Y3AgIn2 in P4/mmm by r2SCAN → shear modulus 31.5 GPa, Young's modulus 81.5 GPa, Poisson ratio 0.29, density 6.51 g/cm³, hydrostatic bulk modulus 65.4 GPa, universal anisotropy index 0.92
MnAlO(PO4) in P2_1/c by r2SCAN+U → shear modulus 38.2 GPa, Young's modulus 99.1 GPa, Poisson ratio 0.30, density 3.05 g/cm³, hydrostatic bulk modulus 78.9 GPa, universal anisotropy index 0.62
BaCuTeO6 in P312 by r2SCAN → shear modulus 40.1 GPa, Young's modulus 105 GPa, Poisson ratio 0.31, density 5.32 g/cm³, hydrostatic bulk modulus 90.6 GPa, universal anisotropy index 0.99
Al2CrS4 in P-1 by r2SCAN → shear modulus 41.5 GPa, Young's modulus 104 GPa, Poisson ratio 0.25, density 3.13 g/cm³, hydrostatic bulk modulus 65.2 GPa, universal anisotropy index 1.3; vs experiment: Al2CrS4 (spinel, Fd-3m): density = 3.18 g/cm³ (X-ray density)
La4RhCu3 in Pmm2 by r2SCAN → shear modulus 11.2 GPa, Young's modulus 31.4 GPa, Poisson ratio 0.41, density 7.12 g/cm³, hydrostatic bulk modulus 56.4 GPa, universal anisotropy index 0.75
Sr3MoO6 in P21/c by r2SCAN → shear modulus 52.0 GPa, Young's modulus 136 GPa, Poisson ratio 0.30, density 5.14 g/cm³, hydrostatic bulk modulus 116 GPa, universal anisotropy index 0.47
LaZnIn4 in P2_1/m by r2SCAN → shear modulus 14.5 GPa, Young's modulus 40.1 GPa, Poisson ratio 0.38, density 7.37 g/cm³, hydrostatic bulk modulus 56.6 GPa, universal anisotropy index 3.1
SrSnGe in P3m1 by r2SCAN → shear modulus 26.9 GPa, Young's modulus 67.1 GPa, Poisson ratio 0.25, density 5.27 g/cm³, hydrostatic bulk modulus 42.9 GPa, universal anisotropy index 1.2
AgTi4Se8 in R-3m by r2SCAN → shear modulus 15.8 GPa, Young's modulus 41.7 GPa, Poisson ratio 0.32, density 5.06 g/cm³, hydrostatic bulk modulus 33.5 GPa, universal anisotropy index 8.7
CoMn3O8 in P6_3mc by r2SCAN+U → shear modulus 90.8 GPa, Young's modulus 229 GPa, Poisson ratio 0.26, density 4.94 g/cm³, hydrostatic bulk modulus 156 GPa, universal anisotropy index 0.11
C4H6MnO5 in Pna21 by r2SCAN+U+rVV10 → shear modulus 10.1 GPa, Young's modulus 27.4 GPa, Poisson ratio 0.35, density 2.00 g/cm³, hydrostatic bulk modulus 30.8 GPa, universal anisotropy index 6.2
Sm2OS2 in P2_1/c by r2SCAN → shear modulus 43.2 GPa, Young's modulus 112 GPa, Poisson ratio 0.30, density 6.13 g/cm³, hydrostatic bulk modulus 92.2 GPa, universal anisotropy index 0.22